TaNi2Al2Ge (space group No. 139) by HSEsol (remark: doubtful: the cell and its end members may not have kept one structure) => alloy formation enthalpy from the P4/mmm parent compounds TaNi2Al3 and TaNi2Ge3 -71.78 meV/atom